Computed values

Co2AgAl (P3m1); PBEsol; bulk modulus 154 GPa